Task: estimate the HSEsol result for the Sn(Hf) defect in monoclinic HfO2 in P2_1/c, #14 (most stable geometry for each charge state) (remark: the supercell may bias an open shell's anisotropy; not checked against measurements).
Answer: P_min (q = +1, E_F at VBM), lowest principal value of the elastic dipole tensor P_ij (P > 0 for expansion) -2.0 eV, second-largest principal value of the elastic dipole tensor P_ij at q = +1 with the Fermi level at the valence band edge (positive sign for expansion) 1.3 eV and P_1 in the +1 charge state for E_F = E_v (elastic dipole principal values ordered P_1 ≥ P_2 ≥ P_3, positive for dilatation of the crystal) 2.3 eV